Calculations on a sheet of CuSnO2 (space group P4mm, No. 99) (3-layer-thick film) with LDA (remark: doubtful) yield a mean density of states in a window of roughly ±0.2 eV centred on EF of 0.485 states/eV per atom.

With PBEsol, we obtain for the Fe(001) surface (space group Fm-3m, No. 225) (5.1 Å thin film) (remark: doubtful) a mean density of states in a window of roughly ±0.2 eV centred on EF of 2.649 states/eV per atom.

With LDA, we obtain for a sheet of Zr2Se3Te (space group Cm, No. 8) (thickness 1 layer) (remark: doubtful) a mean density of states in a window of roughly ±0.2 eV centred on EF of 0.154 states/eV per atom.

Calculations on the Ti2SiGe(010) surface (space group P-6m2, No. 187) (3.5 Å thin film) with PBEsol (remark: doubtful) yield a mean density of states in a window of roughly ±0.2 eV centred on EF of 0.466 states/eV per atom.

With PBEsol, we obtain for the (100) surface of YNi2Si2 (space group I4/mmm) (5.9 Å film) a mean density of states in a window of roughly ±0.2 eV centred on EF of 0.609 states/eV per atom.

With PBEsol, we obtain for the hcp Hf(10-10) surface (5.5 Å thin film) a mean density of states in a window of roughly ±0.2 eV centred on EF of 1.446 states/eV per atom.

With LDA, we obtain for the TaRu2Al(110) surface (space group P4/mmm, No. 123) (4.4 Å thin film) a mean density of states in a window of roughly ±0.2 eV centred on EF of 0.927 states/eV per atom.

Calculations on the (001) surface of Zr3CN2 (space group I4/mmm) (20.8 Å film) with r²SCAN yield a mean density of states in a window of roughly ±0.2 eV centred on EF of 0.238 states/eV per atom.